{"compound": "monoclinic indium(II) selenide", "method": "HSE06@PBE", "calculated energy gap [eV]": 1.55, "lab value": "InSe (rhombohedral, R3m): band gap = 1.32 eV (indirect)"}
{"compound": "Hf2MoTi2N5", "space_group": "Imm2", "system": "on the lattice of Hf2ZrTi2N5", "method": "PBEsol", "calculated energy gap [eV]": 0.00}
{"compound": "tetragonal SnPb3Se3Te", "space_group": "P4mm, No. 99", "method": "rev-vdW-DF2", "average volume per atom [Å³ per atom]": 30.2}
{"compound": "orthorhombic TiSi2O6", "space_group": "C222, No. 21", "system": "biaxially strained by -1.2% in the (100) plane", "method": "LDA", "average volume per atom [Å³ per atom]": 15.3}
{"compound": "Cd3Mg3SSe5", "space_group": "P3m1", "method": "WC", "effective mass of electrons [m0]": 0.14}
{"compound": "zinc-blende SnGe", "method": "PET-MAD-S 1.6 (machine-learned potential)", "ΔH_f [eV/atom]": 0.02}
{"compound": "3R-niobium(IV) sulfide", "space_group": "R3m, No. 160", "method": "LDA", "average volume per atom [Å³ per atom]": 18.0}
{"compound": "rhombohedral carbon (C)", "space_group": "R-3m, No. 166", "method": "LDA", "remark": "without LO-TO splitting", "ω_max(Γ) [cm-1]": 1606, "lab value": "C (diamond, Fd-3m): highest zone-centre phonon = 1332 cm⁻¹ (single crystal, Raman)"}
{"compound": "tetragonal Cd4HgSe5", "space_group": "I-4m2, No. 119", "system": "biaxially strained by +2% in the (100) plane", "method": "LDA", "average volume per atom [Å³ per atom]": 28.5}
{"compound": "monoclinic PtPdGeSi", "space_group": "Pm, No. 6", "method": "PBEsol", "ΔH_f [eV/atom]": -0.59}
{"compound": "MgZn2SeTe2", "space_group": "Imm2", "system": "-2.4% biaxial strain in the (001) plane", "method": "PBE+D3(BJ)", "calculated energy gap [eV]": 1.45}
{"compound": "Si", "space_group": "Ia-3", "method": "LDA", "polycrystalline shear modulus in the Voigt-Reuss-Hill approximation [GPa]": 67.75, "Hill Young's modulus E_H [GPa]": 163.7, "energy difference ΔE relative to the diamond-type (A4) structure [meV per atom]": 135.4, "Hill-averaged Poisson ratio": 0.208, "Vickers hardness (empirical model) [GPa]": 10.23, "longitudinal wave speed c_L in a polycrystal [km s⁻¹]": 8.341, "lab value": "Si (Fd-3m): shear modulus = 63.7 GPa (300 K, sqrt(C44(C11-C12)/2) from single-crystal constants), Poisson's ratio = 0.279, longitudinal speed of sound = 9.1 km/s; Si (diamond, Fd-3m): Knoop hardness = 1150 kgf/mm², or 11.28 GPa (300 K); Si (phase not stated): Young's modulus = 160 GPa (polycrystal, microscale structure)"}